First-principles data

Crystal, System, Method, Remark, Result
"Si(111), with one H on each top Si atom", "etch step (*Si)3SiCl + Cl2(g) → (*Si)2SiCl2 + *SiCl (Cl2 breaking the Si-Si back bond), 1.15 nm² cell", rev-vdW-DF2//r2SCAN+rVV10, r2SCAN+rVV10 missed its lab check on barriers; a lower path may exist, activation barrier (from the adsorbed state) 0.89 eV; transition-state energy (relative to the separated reactants) 0.64 eV; overall barrier (largest rise from any state to a later one) 0.89 eV
ScF3(100) (5-fold-coordinated site), "ligand transfer F* + HCl → Cl* + HF, which hands Cl to a top Sc atom (originally bonded to 5 F), 1.62 nm^2 surface supercell", rev-vdW-DF2//r2SCAN+rVV10, r2SCAN+rVV10 missed its lab check on barriers; a barrierless path may exist; a higher saddle may lie on the way; a lower path may exist; the saddle covers only a later part of the step; the saddle may be that of another motion, "activation barrier (from the start of the path) 0.75 eV; transition-state energy (relative to the separated reactants) -0.08 eV; overall barrier (largest rise from any state to a later one, desorption included) 0.96 eV"
clean Ge(001)-2×1 with −1.5% in-plane biaxial strain, "reaction Si2H6(g) → Si2H5* + H* (dissociative adsorption) at the two atoms of one dimer (bare Ge and bare Ge), periodic surface cell, 2.48 nm²", HSE06-D3(BJ)//r2SCAN+rVV10, r2SCAN+rVV10 missed its lab check on barriers, activation barrier (from the adsorbed state) 0.66 eV; transition-state energy (relative to the separated reactants) -0.11 eV; reverse barrier 1.83 eV; overall barrier (largest rise from any state to a later one) 0.66 eV
"OH-terminated α-quartz SiO2(0001) (geminal silanols, 9.7 OH/nm²)", "etch step (*O)2Si(OH)2 + HCOOH(g) → (*O)Si(OCHO)(OH)2 + *OH (HCOOH breaking the Si-O back bond), supercell cross-section 1.44 nm²", r2SCAN+rVV10, this method missed its lab check on barriers, activation barrier (from the adsorbed state) 2.11 eV; transition-state energy (relative to the separated reactants) 1.50 eV; reverse barrier 0.48 eV
"2×1-reconstructed Si(001), otherwise H-terminated", "reaction B2H6(g) → BH3* + BH3(g) (dissociative adsorption; one BH3 stays on the Ga atom) at the two atoms of one dimer (bare Si and bare Ga), periodic surface cell, 2.36 nm²", HSE06-D3(BJ)//r2SCAN+rVV10, r2SCAN+rVV10 missed its lab check on barriers; the products lie above the transition state; the saddle covers only part of the step, "activation barrier (from the adsorbed state) 0.39 eV; transition-state energy (relative to the separated reactants) -0.05 eV; overall barrier (largest rise from any state to a later one, desorption included) 0.87 eV"
β-Si3N4(0001) with 6.0 NH2 and 6.0 NH per nm², "reaction Ru(dmbd)(CO)3 → Ru(dmbd)(CO)2* + CO (neutral ligand's displacement; dmbd = 2,3-dimethylbutadiene), 1.50 nm² cell", RPBE//r2SCAN+rVV10, not checked against measurements, "activation barrier (from the adsorbed state) 1.99 eV; transition-state energy (relative to the separated reactants) 2.29 eV; reverse barrier (from an intermediate) 1.06 eV; overall barrier (largest rise from any state to a later one, desorption included) 2.29 eV"
bare (111) face of copper, "reaction [C6H5N]H* + RuO4 → [C6H5N]ORuO2(OH)* at a full inhibitor layer of aniline (bound by aniline → C6H6N* + ½ H2; 5.4 per nm²), less one molecule per cell,, simulation cell cross-section 1.48 nm²", r2SCAN+rVV10, "not checked against measurements; the adsorbed precursor is ionized, so this holds only at about one per cell", activation barrier (from the adsorbed state) 0.97 eV
"amorphous MoO3 with an OH density of 4.1 nm⁻², as a model of native Mo oxide", "reaction C3H9OSi* + H* → C3H10OSi at a full inhibitor layer of (dimethylamino)trimethylsilane (bound by SiMe3(NMe2) + H* → SiC3H9* + C2H7N; 2.7 per nm²), simulation cell cross-section 1.46 nm²", HSE06-D3(BJ)//r2SCAN+rVV10, "r2SCAN+rVV10 missed its lab check on layers' densities and losses; an approximate top, which may be no true saddle; one patch of a glass that a learned potential made", activation barrier 0.76 eV
HfF4(100) slab with one more HfF4 unit, "ligand transfer F* + HCl → Cl* + HF, which hands Cl to the added Hf atom (originally bonded to 6 F), 1.52 nm^2 surface supercell", HSE06-D3(BJ)//r2SCAN+rVV10, r2SCAN+rVV10 missed its lab check on barriers, "activation barrier (from the adsorbed state) 0.46 eV; transition-state energy (relative to the separated reactants) -0.11 eV; reverse barrier (from the adsorbed products) 0.17 eV; overall barrier (largest rise from any state to a later one, desorption included) 0.75 eV"
amorphous SiOCN with 11 at.% H (Si40O40N18C10H14 model), "reaction Si-C + H2 → Si-H + H-C of one molecule with one Si-C bond, at the bond with the lowest TS energy found", r2SCAN on r2SCAN+rVV10 geometries, "barely checked against measurements; the glass is a bond-switching model; probably about 0.2 eV too low, to judge by coupled cluster on molecules", activation barrier (from the molecule's lowest state beside the bond) 1.79 eV
bare (0001) face of ruthenium, "reaction APTES → C9H22NO3Si* + H* (by C-H scission; APTES = (3-aminopropyl)triethoxysilane), simulation cell cross-section 1.01 nm²", rev-vdW-DF2//r2SCAN+rVV10, r2SCAN+rVV10 missed its lab check on barriers; crowded by its periodic images, activation barrier (from the adsorbed state) 0.44 eV; transition-state energy (relative to the separated reactants) -1.68 eV
Cu2O(100) with 5.6 bridging OH per 100 Å² (model for the native oxide on copper), "reaction O-H* + Ru(tmm)(CO)3 → O-Ru(CO)3(tmm·H)* (Ru(tmm)(CO)3 = tricarbonyl(trimethylenemethane)ruthenium), simulation cell cross-section 1.43 nm²", rev-vdW-DF2//r2SCAN+rVV10, r2SCAN+rVV10 missed its lab check on barriers, activation barrier (from the adsorbed state) 0.95 eV; transition-state energy (relative to the separated reactants) 0.40 eV
"4H-SiC(0001), with one H on each top Si atom", "reaction Si-H* + HfCl4 → Si-HfCl3* + HCl (ligand exchange on a hydrogen-ended surface), periodic surface cell, 0.98 nm²", rev-vdW-DF2//r2SCAN+rVV10, not checked against measurements; on the hexagonally stacked one of this polytype's two terraces, "activation barrier (from the adsorbed state) 2.72 eV; transition-state energy (relative to the separated reactants) 2.42 eV; reverse barrier (from the adsorbed products) 0.49 eV; overall barrier (largest rise from any state to a later one, desorption included) 2.72 eV"
"hydrogenated amorphous silicon nitride (a-SiN:H, 20 at.% H, Si44N62H26 supercell)", "reaction Si-N + H2S → Si-SH + H-N of one molecule with one Si-N bond, mean of representative bonds, n = 3", r2SCAN on r2SCAN+rVV10 geometries, "barely checked against measurements; the glass is a bond-switching model; probably about 0.2 eV too low, to judge by coupled cluster on molecules; many such bonds gave no path; at some sites the attacked bond doesn't fully break; at some sites a higher saddle may lie on the way", activation barrier (from the molecule's lowest state beside the bond) 2.09 eV
clean (001) facet of monoclinic WO3, "reaction SiMe3(NMe2) → SiMe3* + NMe2* (dissociative adsorption), periodic surface cell, 1.08 nm²", HSE06-D3(BJ)//r2SCAN+rVV10, r2SCAN+rVV10 missed its lab check on barriers; the path was followed in a higher electronic state, activation barrier (from the adsorbed state) 2.07 eV; transition-state energy (relative to the separated reactants) 1.03 eV; overall barrier (largest rise from any state to a later one) 2.07 eV
"2×1-reconstructed Si(001), otherwise H-terminated", "reaction Cl* + H* → HCl(g) (recombinative desorption) at neighbouring atoms of two dimers in one row (Si-Cl and Ge-H), periodic surface cell, 2.36 nm²", HSE06-D3(BJ)//r2SCAN+rVV10, r2SCAN+rVV10 missed its lab check on barriers; a lower path may exist; a spin crossing wasn't calculated; no saddle was found, activation barrier 2.87 eV